GaTa4Te2Se2S4 in Imm2 by DFT (r2SCAN) (remark: doubtful: the cell and its end members may not have kept one structure) => energy of mixing from Ta4GaTe4S4 and Ta4GaSe4S4 in the F-43m structure 4.987 meV/atom